Simulation summary

hybrid DFT (HSE06) predicts that Ru4SbAs3S4 (space group P1, #1) has a density of 7.381 g/cm³, a mean NN distance of 2.342 Å, a lattice parameter a of 5.962 Å, a unit-cell parameter b of 5.946 Å, a cell length c of 6.046 Å and an average distance from As to its 4 nearest neighbors of 2.450 Å.
DFT (r2SCAN) predicts that TaVPt6 (space group Pmm2, #25) has a density of 19.19 g/cm³, a mean NN distance of 2.729 Å, an average distance from V to its 12 nearest neighbors of 2.765 Å and an average distance from Ta to its 12 nearest neighbors of 2.784 Å.